Calculated properties

A Ti$_{Au}$ center in hexagonal NbAu$_{2}$ (P6/mmm, no. 191) (substitution level 1/18) was studied in r2SCAN meta-GGA (remark: doubtful), where its substitution energy equals 0.44 eV.
Within MACE-MPA-0 (machine-learned potential), a (010)-oriented Na2US3 surface (#12) (11.9 Å thick) is found to have a surface energy of 0.94 J/m2.
Within r2SCAN+rVV10, trigonal TaNb$_{2}$WCo$_{8}$ (P3m1, no. 156) is found to have a density of states within about 0.4 eV of the Fermi level of 1.392 states/eV per atom.
Within r2SCAN meta-GGA, Sc5GeSe2S3 (C2/m) is found to have a mean distance from Se to its 4 nearest neighbours of 2.699 Å and a mean distance from S to its 4 nearest neighbours of 2.642 Å.